DFT results

formula  symmetry  method  remark  result
WOI$_{4}$  I4/m  vdW-DF2  without LO-TO splitting  ω$_{max}$(Γ) 442 cm-1
Hf$_{2}$NbIn  P4/mmm  DFT (r2SCAN)  -  volume 21 Å3/atom